carbon in Fd-3m, O–Mg defect pair (O_{C}–Mg_{C}), charge 0, spin 1, about Cs symmetry, nucleus: Mg with 1 O at 1.73 Å and 10 C at 1.83 to 2.59 Å, part of the defect, 2.43 Å from the atom with the most spin / DD-PBE0 on HSE06 geometries (remark: the ground state is unsure; the isotropic part lacks core polarization) / isotropic hyperfine constant a(²⁵Mg) 3.51 MHz / b(²⁵Mg) = (A∥ − a)/2 -2.34 MHz
cubic Sc2O3 in Ia-3, interstitial Ru / DD-RSH-CAM (remark: a lower state may be missing; this method missed its lab check on levels) / ZPL position for hole capture by a center of charge +1 4.88 eV / reorganization energy for hole capture by the q = +1 defect 1.52 eV / ⟨ħω⟩ (h⁺ capture, initial q = +1) 68 meV / lower limit of the Huang-Rhys parameter for hole capture at q = +1 22.4 / classical activation energy for non-radiative capture of a hole by the defect with charge +1 1.86 eV / Eem (radiative h⁺ capture, initial charge +1) 3.36 eV
an α-In2Se3-type monolayer of Ga2Se2Te (Se-Ga-Se-Ga-Te from the bottom), the polar form is the one with its fourfold metal below, in a form with both metals fourfold, on its own relaxed lattice / r2SCAN+rVV10 (remark: not checked against measurements; the gap closes away from the polar form, so it's sensitive to the k-mesh) / total energy referenced to the polar state -38.17 meV per 5-atom cell
monoclinic hafnium dioxide in P21/c, Y–C defect pair (Y_{Hf}–C_{O}), charge +2, spin 1/2, on the O site with 3 Hf at a mean 2.08 Å, about C1 symmetry, nucleus: C with 2 O at 1.37 to 1.41 Å, 2 Hf at 2.30 to 2.52 Å and 1 Y at 2.66 Å, part of the defect and with the most spin / DD-PBE0 on HSE06 geometries / isotropic HFCC for ¹³C 80.2 MHz / ¹³C anisotropic hyperfine parameter b (A∥ = a + 2b) 58.9 MHz / net spin within the atom's Voronoi cell 0.538 electrons